First-principles data

1. MoP in P-6m2, WC structure, sheared on the (0001) plane in the [2-1-10] direction, all other stresses zero: r²SCAN (remark: not checked against measurements; in r2SCAN an instability sets in before the peak) critical engineering shear strain at the stress peak 28 %